First-principles data

Calculations on ScZr₅Ir₆ in C2/m with DFT (r2SCAN) yield a mean Bader atomic volume of scandium of 9.4 Å3, a mean Bader atomic volume of zirconium of 12.6 Å3 and a mean Bader atomic volume of iridium of 23.1 Å3. Calculations on CdSeO₃ in P2₁/c with DFT (r2SCAN) yield a mean Bader atomic volume of cadmium of 15.4 Å3, a mean Bader atomic volume of selenium of 18.0 Å3 and a mean Bader atomic volume of oxygen of 15.2 Å3. With DFT (r2SCAN), we obtain for Ca₈AgIn₂ in C2/m a mean Bader atomic volume of calcium of 19.5 Å3, a mean Bader atomic volume of silver of 70.2 Å3 and a mean Bader atomic volume of indium of 68.7 Å3. With r2SCAN+rVV10, we obtain for RbCaVS4 in P21/m a mean Bader atomic volume of rubidium of 27.9 Å3, a mean Bader atomic volume of calcium of 13.7 Å3, a mean Bader atomic volume of vanadium of 9.4 Å3 and a mean Bader atomic volume of sulfur of 32.7 Å3. With DFT (r2SCAN), we obtain for YCo₂Ga₂B in P4/mmm a mean Bader atomic volume of yttrium of 15.0 Å3, a mean Bader atomic volume of cobalt of 12.6 Å3, a mean Bader atomic volume of gallium of 16.9 Å3 and a mean Bader atomic volume of boron of 9.9 Å3. With DFT (r2SCAN), we obtain for SrMgRh in I4/mmm a mean Bader atomic volume of strontium of 22.4 Å3, a mean Bader atomic volume of magnesium of 7.8 Å3 and a mean Bader atomic volume of rhodium of 42.8 Å3. Calculations on AgAu₁₄Sn in P4/mmm with DFT (r2SCAN) yield a mean Bader atomic volume of silver of 15.4 Å3, a mean Bader atomic volume of gold of 18.1 Å3 and a mean Bader atomic volume of tin of 16.4 Å3. Calculations on RbNiCl₃ in P6₃/mmc with r2SCAN+U yield a mean Bader atomic volume of rubidium of 28.4 Å3, a mean Bader atomic volume of nickel of 10.0 Å3 and a mean Bader atomic volume of chlorine of 29.1 Å3. Calculations on Ba₂Ag₂In in P4/mbm with DFT (r2SCAN) yield a mean Bader atomic volume of barium of 29.5 Å3, a mean Bader atomic volume of silver of 31.5 Å3 and a mean Bader atomic volume of indium of 41.3 Å3. Calculations on C₁₂H₁₁NO₃ in P1̄ with r2SCAN+rVV10 yield a mean Bader atomic volume of carbon of 9.3 Å3, a mean Bader atomic volume of hydrogen of 5.9 Å3, a mean Bader atomic volume of oxygen of 16.6 Å3 and a mean Bader atomic volume of nitrogen of 13.2 Å3. Calculations on Mn2NiN in P63/mmc with DFT (r2SCAN) yield a mean Bader atomic volume of manganese of 9.7 Å3, a mean Bader atomic volume of nickel of 14.3 Å3 and a mean Bader atomic volume of nitrogen of 9.5 Å3. Calculations on Mn2Pt5Al in Pbam with DFT (r2SCAN) yield a mean Bader atomic volume of manganese of 9.7 Å3, a mean Bader atomic volume of platinum of 18.8 Å3 and a mean Bader atomic volume of aluminum of 4.9 Å3. Calculations on LiSr3PtO6 in R-3c with DFT (r2SCAN) yield a mean Bader atomic volume of lithium of 3.5 Å3, a mean Bader atomic volume of strontium of 16.1 Å3, a mean Bader atomic volume of platinum of 11.3 Å3 and a mean Bader atomic volume of oxygen of 14.4 Å3. Calculations on Mg6In12Ga in R-3 with DFT (r2SCAN) yield a mean Bader atomic volume of magnesium of 8.2 Å3, a mean Bader atomic volume of indium of 31.7 Å3 and a mean Bader atomic volume of gallium of 30.5 Å3. With DFT (r2SCAN), we obtain for Sc5Sn4 in P63/mcm a mean Bader atomic volume of scandium of 13.2 Å3 and a mean Bader atomic volume of tin of 35.4 Å3. Calculations on La₃AuN in Cmcm with r2SCAN+rVV10 yield a mean Bader atomic volume of lanthanum of 25.1 Å3, a mean Bader atomic volume of gold of 35.5 Å3 and a mean Bader atomic volume of nitrogen of 15.7 Å3. With DFT (r2SCAN), we obtain for VRh₅Pt₆ in Immm a mean Bader atomic volume of vanadium of 8.8 Å3, a mean Bader atomic volume of rhodium of 13.7 Å3 and a mean Bader atomic volume of platinum of 15.9 Å3. Calculations on Cs₈AuCl₃ in C2/m with r2SCAN+rVV10 yield a mean Bader atomic volume of cesium of 63.3 Å3, a mean Bader atomic volume of gold of 56.2 Å3 and a mean Bader atomic volume of chlorine of 42.1 Å3. Calculations on Sr2Au3Al in Pmm2 with DFT (r2SCAN) yield a mean Bader atomic volume of strontium of 19.1 Å3, a mean Bader atomic volume of gold of 33.0 Å3 and a mean Bader atomic volume of aluminum of 16.1 Å3. Calculations on TlGdAgTe₃ in Cmcm with r2SCAN+rVV10 yield a mean Bader atomic volume of thallium of 29.4 Å3, a mean Bader atomic volume of silver of 21.8 Å3, a mean Bader atomic volume of gadolinium of 18.4 Å3 and a mean Bader atomic volume of tellurium of 38.4 Å3. With DFT (r2SCAN), we obtain for K₄U₅O₁₅(TeO₃)₂ in P1̄ a mean Bader atomic volume of potassium of 19.8 Å3, a mean Bader atomic volume of uranium of 14.4 Å3, a mean Bader atomic volume of tellurium of 22.6 Å3 and a mean Bader atomic volume of oxygen of 16.5 Å3. With r2SCAN+U+rVV10, we obtain for MnCrSnCl6 in Cc a mean Bader atomic volume of manganese of 11.3 Å3, a mean Bader atomic volume of chromium of 11.5 Å3, a mean Bader atomic volume of tin of 23.0 Å3 and a mean Bader atomic volume of chlorine of 29.6 Å3. With r2SCAN+rVV10, we obtain for K8Br4Cl3 in C2/m a mean Bader atomic volume of potassium of 23.5 Å3, a mean Bader atomic volume of bromine of 47.2 Å3 and a mean Bader atomic volume of chlorine of 42.1 Å3. With DFT (r2SCAN), we obtain for Y₄RuZn in C2/c a mean Bader atomic volume of yttrium of 21.6 Å3, a mean Bader atomic volume of ruthenium of 32.4 Å3 and a mean Bader atomic volume of zinc of 38.8 Å3.